Calculated properties

Q: What does HSE06 give for CaHgGe [P63/mmc] (remark: doubtful: it includes the strain energy of another functional's geometry)?
A: The ΔH$_{f}$ is -0.47 eV/atom.

Q: What does PBEsol give for Ni4Cu5Sn3 [P3m1]?
A: The ΔH$_{f}$ is -0.07 eV/atom.

Task: estimate the rev-vdW-DF2 result for ZrPtSSe3 [Cm].
Answer: ΔH$_{f}$ -0.88 eV/atom

Task: estimate the LAK result for CoRhPt4 [Cmmm] (remark: doubtful).
Answer: ΔH$_{f}$ -0.18 eV/atom

Q: What does LDA give for AgGaGeSe$_{4}$ [I$\bar{4}$, tetragonal]?
A: The ΔH$_{f}$ is -0.33 eV/atom.

Task: estimate the PET-OMAD-S (machine-learned potential) result for LaInZnTeSe$_{2}$ [Pm, monoclinic].
Answer: ΔH$_{f}$ -0.93 eV/atom

Task: estimate the revTPSS result for Fe$_{2}$AlSe$_{2}$ [I4/mmm, tetragonal].
Answer: ΔH$_{f}$ -0.02 eV/atom

Q: What does PBEsol give for CaLaPd$_{2}$As$_{2}$ [P$\bar{3}$m1, trigonal]?
A: The ΔH$_{f}$ is -1.13 eV/atom.